Task: estimate the PW91 result for CaTeO4 (space group No. 180) (remark: doubtful: it includes the strain energy of another functional's geometry).
Answer: ΔEf -1.71 eV atom⁻¹

Q: What does DFT (r2SCAN) give for tetragonal SrHfO3 (external pressure of 2.5 GPa)?
A: The average volume per atom is 13.4 A^3/atom.

Task: estimate the PBE+D3(BJ) result for InBNBi (space group Cm).
Answer: calculated density 7.642 g cm⁻³, nearest-neighbor distance averaged over all atoms 1.836 Å, cell parameter a 4.551 Å, lattice parameter b 5.650 Å, unit-cell parameter c 6.257 Å and interaxial angle β in the conventional cell 109.7 °

Task: estimate the DFT (r2SCAN) result for CuAu-ordered In0.5Ga0.5Sb (space group No. 115) (shear strain of +1.8% between the [100] and [001] directions).
Answer: softest optical mode frequency at q = 0 (negative if unstable) 46.78 cm^-1